At the r2SCAN-D4//PBE0-D3(BJ) level, the gas-phase reaction AlBr3(AsH3) → AlBr3 + AsH3 (remark: this method missed its lab check) shows a bond dissociation enthalpy at 298 K of 58.9 kJ/mol.